DFT results

DFT-LDA run on α-SnO, 2D sheet, layer count 1 finished: formation energy = -1.4 eV per atom
LAK run on Ti2HfCN2 [Imm2], neutral Hf vacancy, 30-atom cell finished: density of states within about 0.4 eV of the Fermi level = 0.273 states/eV per atom
DFT-LDA run on BiGa(0 0 1) surface [#129], thickness t = 4.7 Å (remark: doubtful: it includes the strain energy of another functional's geometry) finished: surface energy = 0.4 J/m²
DFT (PBEsol) run on 2H-SiC [P63mc], neutral C vacancy, 36-atom cell finished: theoretical widest gap near the Fermi level = 1.424 eV, theoretical gap between filled and empty levels = 0.000 eV; vs lab value: undoped SiC (2H, P63mc): band gap = 3.2 eV